Q: What does rev-vdW-DF2 give for RuH₂(PF₃)₂/RuAl(110) with mixed Al/Ru termination (remark: a bond is so stretched that an adsorbate may be little more than its pieces; a ligand is bound by another atom than usual)?
A: The longest Ru-H bond length within the adsorbate is 1.85 Å.